PBEsol predicts that As2Sc3 (010) (Pnma, No. 62) (5.8-Å-thick slab) has an E_surf of 1.6 J m-2. SevenNet-0 (machine-learned potential) gives Ca2FeN2 (001) (C2/m, No. 12) (5.6-Å-thick slab) (remark: not the ground state) an E_surf of 0.7 J m-2. r2SCAN+SOC predicts that CaRhSi (100) (P4/nmm, No. 129) (14.3-Å-thick slab) has an E_surf of 1.2 J m-2. PET-OMat-S (machine-learned potential) gives CrMoW (11-20) (P3m1, No. 156) (6.5-Å-thick slab) an E_surf of 3.0 J m-2. PET-OMAD-S (machine-learned potential) gives the (10-10) surface of NaSrBi (P-62m) (21.6 Å film) an E_surf of 0.6 J m-2. r2SCAN+rVV10 gives the (110) surface of Cr3Ru (P4/mmm) (6.0 Å film) (remark: doubtful: it includes the strain energy of another functional's geometry) an E_surf of 3.7 J m-2. HSE06 gives Al5As3Sb2 (11-20) (R3m, No. 160) (6.2-Å-thick slab) an E_surf of 0.7 J m-2. LDA predicts that Al3V2 (100) (P4/m, No. 83) (9.0-Å-thick slab) (remark: doubtful: it includes the strain energy of another functional's geometry) has an E_surf of 2.4 J m-2. MACE-MPA-0 (machine-learned potential) predicts that Fe2GeHf (110) (Fm-3m, No. 225) (12.5-Å-thick slab) has an E_surf of 1.8 J m-2. PBEsol gives InTi2 (11-20) (P63/mmc, No. 194) (4.7-Å-thick slab) an E_surf of 1.6 J m-2. EAM (force field) predicts that AlTi (010) (Pmma, No. 51) (17.4-Å-thick slab) has an E_surf of 1.1 J m-2. r2SCAN+rVV10 gives Co2Fe3Pd (110) (P4/mmm, No. 123) (7.7-Å-thick slab) an E_surf of 2.6 J m-2.